OFR2 run on Cl₄In₂RbTl in No. 10, +2.4% biaxial strain parallel to (010) finished: calculated band-gap energy = 2.0 eV
r2SCAN meta-GGA run on Lu2Te3 in P21/m finished: calculated band-gap energy = 1.1 eV
HSE06+D3(BJ) run on S₄SnTi in No. 156 finished: calculated band-gap energy = 1.2 eV
DFT (PBEsol) run on CsKNa₂Se₂ in No. 99, in the unit cell of CsKNa₂S₂ finished: calculated band-gap energy = 2.2 eV
HSE12s run on Mo₂O₃ in No. 167, +1.5% [112̄0] uniaxial strain, lateral dimensions fixed finished: calculated band-gap energy = 0.0 eV
DFT-LDA run on 2H-WSe2 in P63/mmc, +1% uniaxial strain along [11-20], other dimensions held finished: calculated band-gap energy = 0.9 eV [observed: WSe2 (P63/mmc): band gap 1.2 eV (n-type)]
rev-vdW-DF2 run on Ta2MoN3 in R32 finished: calculated band-gap energy = 0.0 eV
optPBE-vdW run on RbKAu2Se2 in P-3m1, on the lattice of RbKAg2Se2 finished: calculated band-gap energy = 0.0 eV
HSEsol run on Co₃Fe₂Si in No. 164 finished: calculated band-gap energy = 0.0 eV
r2SCAN meta-GGA run on CsF₆KPb in No. 156, -3% (0001) biaxial strain, out-of-plane dimension fixed finished: calculated band-gap energy = 4.4 eV
SCAN+rVV10 run on SrP2O6 in P-31m finished: calculated band-gap energy = 6.3 eV [observed: SrP2O6 (amorphous): optical gap 6.8 eV (VUV transmission edge)]
HSE06 hybrid DFT run on Hf₂N₂Ta in No. 160 finished: calculated band-gap energy = 0.0 eV
HSE06+D3(BJ) run on I₂OS in No. 11 finished: calculated band-gap energy = 2.1 eV
vdW-DF3-opt2 run on In₃Mg in No. 221 finished: calculated band-gap energy = 0.0 eV
optB88-vdW run on K2TiBr4Cl2 in I4/mmm finished: calculated band-gap energy = 1.3 eV
BLYP run on AgAu₂Sn₂ in No. 156 (remark: doubtful: it relaxed to a cell whose proportions differ from the given one's by over 8%) finished: calculated band-gap energy = 0.0 eV
HSE06 hybrid DFT run on AlB₂BaGaO₇ in No. 146, -1.2% [112̄0] uniaxial strain finished: calculated band-gap energy = 6.1 eV
M06-2X run on K₂Se₅Sn₂Te in No. 1 finished: calculated band-gap energy = 4.4 eV
EV93 run on AsNO in No. 9 finished: calculated band-gap energy = 2.9 eV
HSE06 hybrid DFT run on Cd4HgS3Te2 in R3m, +6.75% shear strain between [11-20] and [1-100] finished: calculated band-gap energy = 0.2 eV
r2SCAN meta-GGA run on Ba2SrNP in P4/mmm finished: calculated band-gap energy = 0.0 eV
RS-DDH run on Ca4Zn2SbAsBi2 in Cm finished: calculated band-gap energy = 0.6 eV
N12 run on C₂Cr₂Sr in No. 139 finished: calculated band-gap energy = 0.0 eV
r²SCAN+rVV10 run on SSn in No. 156, +1.5% (0001) biaxial strain, out-of-plane dimension fixed finished: calculated band-gap energy = 0.5 eV [observed: unstrained SSn (phase not stated): band gap 1.1 eV (indirect, bulk)]